[r²SCAN with HSE06 band edges] YBiO3 in R3c, interstitial Y: transition level above valence band (+3/+2) = 2.69 eV, transition level below conduction band (+3/+2) = 1.61 eV, transition level above valence band (+2/+1) = 2.80 eV, transition level below conduction band (+2/+1) = 1.50 eV
[DD-RSH-CAM] Sn3O4 in P21/c, C on O's site, site 4e at 0.23 0.68 0.5: transition level above valence band (+4/+2) = 0.51 eV, transition level below conduction band (+4/+2) = 2.40 eV, transition level above valence band (+2/+1) = 0.74 eV, transition level below conduction band (+2/+1) = 2.17 eV, transition level above valence band (-1/-2) = 2.42 eV, transition level below conduction band (-1/-2) = 0.49 eV